Calculated properties

| Crystal | Symmetry | Theory | Interband ε<sub>2</sub> at 3 eV | Interband ε<sub>2</sub> at 5 eV |
|---|---|---|---|---|
| monoclinic Zr<sub>2</sub>Au<sub>4</sub>Zn<sub>3</sub> | C2/m | DFT-r2SCAN | 13 | 10 |
| orthorhombic Ba<sub>2</sub>Ni<sub>3</sub>As<sub>4</sub> | Fmmm | DFT-r2SCAN | 11 | 8.6 |